[hybrid DFT (HSE06)] alpha-quartz GeO2 (P3121), Cr on Ge's site: 300 K emission peak width (FWHM) for capture of a CBM electron by the +1 charge state = 0.81 eV
[r2SCAN with HSE06 band edges] barytocalcite Ba0.5Ca0.5CO3, vacant oxygen site, Wyckoff position 4f (0.35, 0.54, 0.11): charge-state transition level (-1/-2) referenced to the VBM = 6.18 eV, charge-state transition level (-1/-2) under the CBM = 0.54 eV